Calculations on the aluminum-lanthanum pair (Al_Hf–La_Hf) in monoclinic hafnia (space group P2₁/c, #14) (charge -1, spin 1/2, about C1 symmetry, nucleus: La with 8 O at 2.23 to 3.26 Å, part of the defect, 2.47 Å from the atom with the most spin) with PBEsol on HSE06 geometries (remark: this charge is never the stable one; the isotropic part lacks core polarization) yield an isotropic ¹³⁹La hyperfine coupling a of 83.3 MHz and an axial ¹³⁹La hyperfine coupling b (A∥ = a + 2b) of 23.4 MHz. Calculations on the dissociation of TaI₅* into TaI₄* and I* on the Si-terminated TaSi₂(101̄2) surface precovered with 11.8 Si atoms/nm² (in-plane cell area 1.53 nm²) with harmonic transition-state theory on optB88-vdW//rev-vdW-DF2 (remark: the same calculation in rev-vdW-DF2 missed its lab check on clean surfaces' barriers; the saddle has no imaginary mode on a rigid slab; may be too fast, as any rise to the separated fragments isn't counted) yield a log10 of the reaction probability per collision from the gas (300 °C) of 0.0. Calculations on substitutional scandium on the silicon site in zinc-blende silicon carbide (3C polytype, charge 0, spin 1/2, about C3v symmetry, nucleus: C with 3 Si at 1.87 Å and 1 Sc at 2.17 Å, with the most spin) with HSE06 yield a principal ¹³C hyperfine value (smallest in size) of 3.62 MHz, a principal ¹³C hyperfine value (middle in size) of 3.62 MHz, a principal ¹³C hyperfine value (largest in size) of 168 MHz and a core-polarization part of the isotropic ¹³C hyperfine coupling of -63.4 MHz. With transition-state theory with Eckart tunneling on ωB97M-V//ωB97X-D3(BJ), we obtain for the gas-phase reaction of tetracarbonyl(cyclopentadienyl)tantalum with HCOOH to form Ta(HCOO)(CO)₄ and cyclopentadiene (remark: this method missed its lab check on rates) a log10 of the rate constant in cm³ molecule⁻¹ s⁻¹ (100 °C, high-pressure limit) of -36.5, a log10 of the rate constant in cm³ molecule⁻¹ s⁻¹ (200 °C, high-pressure limit) of -32.1, a log10 of the rate constant in cm³ molecule⁻¹ s⁻¹ (300 °C, high-pressure limit) of -29.1 and a log10 of the rate constant in cm³ molecule⁻¹ s⁻¹ (400 °C, high-pressure limit) of -27.0.